low-density a-InGaZnO4 model with ρ = 5.24 g·cm⁻³, Ga atom (bonded to 4 O; 3.84 Å from the defect) at an O vacancy holding one H (charge -1; as H on metal; the missing O was bonded to 2 In and 1 Ga; nearest metals Ga at 1.8 Å, In at 2.2 Å, In at 2.5 Å, Ga at 3.2 Å and In at 3.5 Å)
functional: r2SCAN
remark: not checked against measurements; a learned potential made the glass; metals trap two of the electrons, and in HSE06 such forms are almost never as stable as charge +1; includes a lasting rearrangement of the glass; without the cell's charged background, about 0.2 eV higher per unit of positive charge; with the core hole its sign may differ
initial-state Ga 1s core-level shift (CLS) from the mean Ga binding energy in the defect-free film: 0.23 eV
initial-state Ga 1s core-level binding energy shift relative to the same atom in the defect-free structure: -0.21 eV